According to HSE06, substitutional Al on the Si site (Al_Si) in 4H-SiC in P6_3mc, #186 (Si(h) site, total magnetization 1 μ_B (q = 0) and 0 μ_B (q = -1)) (remark: the carrier changes its orbital on the way; from an extrapolated curve; such barriers missed their lab check, and real ones can be far lower) has a classical hole trapping barrier from configuration-coordinate potential energy curves, defect charge -1 before capture of 0.00 eV.
At the r2SCAN on HSE06 geometries level, a vacancy of Mg next to a vacancy of O in MgO in Fm-3m (charge -1, spin 1/2, about C4v symmetry, nucleus: O with 6 Mg at 2.09 to 2.12 Å, 3.59 Å from the atom with the most spin, mean of 4 alike) (remark: in a test radical the isotropic part was over 25% off the all-electron value) shows a Fermi contact hyperfine coupling a_iso of ¹⁷O of -1.15 MHz and an axial component of the ¹⁷O hyperfine tensor, (A∥ − A_iso)/2 of -0.12 MHz.
At the HSE06 ΔSCF on r2SCAN+rVV10 geometries level, an F atom (bonded to Mo; accepting an H bond from O; one of 4 alike) of intact adsorbed MoF6 on non-crystalline InGaZnO4 carrying 6.9 OH per nm² of surface (areal coverage of 0.86 per square nanometer) (remark: its lab check passed, but had no case like this; one small patch, and a learned potential made the glass; the surface is metastable, as it has a lower form; at best metastable, as a reacted form is lower; a bond of the surface opens) shows a BE(F 1s) relative to E_vac of the surface prior to adsorption (single-line experimental calibration) of 689.62 eV.
At the r2SCAN+rVV10 level, vacancy-compensated B-doped Hf0.5Zr0.5O2 (monoclinic, P21/c) with 12.5% B on cation sites and 3.12% vacancies on O sites (relaxed lattice parameters and positions (zero stress), one Hf14Zr14B4O62 SQS, no configurational averaging) shows a mean Bader charge on B atoms of 2.43 e, a mean Bader charge on Hf atoms of 2.72 e, a mean Bader charge on Zr atoms of 2.68 e and a mean Bader charge on O atoms of -1.38 e.
According to r2SCAN+rVV10//rev-vdW-DF2, H2O* dissociation to OH* + H* at the (110) surface of tungsten (remark: the same calculation in rev-vdW-DF2 missed its lab check) has a forward activation barrier from the adsorbed reactant of 0.44 eV and a saddle-point energy with respect to the gaseous reactant of -0.41 eV.
According to B2GP-PLYP-D3(BJ)//ωB97X-D3(BJ), the gas-phase dissociative electron attachment e⁻ + GaEtCl2 → GaCl2 + C2H5⁻ (remark: not checked against measurements) has a thermodynamic threshold energy at 0 K of 3.35 eV.
According to r2SCAN on r2SCAN+rVV10 geometries, a C atom (in C2H5; bonded to 3 H and C) of reacted AlEt3 (split into C4H10Al (on Si) and C2H5 (on Si)) on clean Si(100)-p(2×2) with buckled dimers (areal coverage of 0.85 per square nanometer) (remark: other products may be lower) has an initial-state Bader charge of C (no core hole) of 0.05 e, a final-state Bader charge of C, including the core-hole charge of -1.09 e and an extra electrons in the adsorbate's Bader volumes with the core hole relative to the ground state (overestimate of charge transfer) of 0.17.
According to HSE06, nitrogen incorporated in place of oxygen in an amorphous In-Zn-O network (In-to-Zn ratio of 2 to 1) (O site originally coordinated by two Zn (1.94, 2.03 Å) and two In (2.19, 2.20 Å), Fermi level at the CBM, relative to ½N2 and ½O2) (remark: a learned potential made the glass; not checked against measurements, and a related check on crystals missed; a single hole may be bound too weakly; one site in one model) has an E_f (q = 0) of 4.80 eV.
At the RPBE//rev-vdW-DF2 level, the reaction Ru(dmbd)(CO)3(g) + 6 Al(CH3)3(g) → RuAl6(s) + dmbd(g) + 3 CO(g) + 18 CH3(g) (dmbd: 2,3-dimethylbutadiene) (remark: this method missed its lab check, putting depositions too far uphill) shows a ΔE_elec of reaction of 30.32 eV, a thermodynamic driving force as ΔG of reaction at 200 °C, each gas at 1 bar of 19.09 eV, a thermodynamic driving force as ΔG of reaction at 300 °C, each gas at 1 bar of 17.10 eV and a thermodynamic driving force as ΔG of reaction at 400 °C, each gas at 1 bar of 15.14 eV.
At the rev-vdW-DF2 level, a 5-atom ruthenium nucleus on the surface of monolayer WSe2 (best structure from the search, no reaction with the substrate) (remark: the same calculation in r2SCAN+rVV10 missed its lab check; rests on an intact structure that is metastable against reacting with the surface) shows a fragmentation energy into adsorbed clusters of 3 and 2 atoms of 4.42 eV.
At the rev-vdW-DF2 level, Al(C2H5)2Cp adsorbed on Al-terminated RuAl(100) shows a shortest aluminum-aluminum bond from adsorbate to surface of 2.50 angstrom, a shortest interfacial Al–Ru bond, adsorbate Al to surface Ru of 2.74 angstrom, a shortest interfacial C–Al bond, adsorbate C to surface Al of 2.11 angstrom, a longest Al-C bond length in the adsorbate of 2.34 angstrom and a maximum C-C bond length within the adsorbate of 1.58 angstrom.
At the r2SCAN level, the Al adatom on Al-terminated I4/mmm Al4Ca(101) (ideal cut, lowest-energy termination) (remark: not checked against measurements; this ideal face wouldn't be stable in equilibrium) shows a 300 °C effective formation energy referred to the bulk crystal at stoichiometry of -0.17 eV.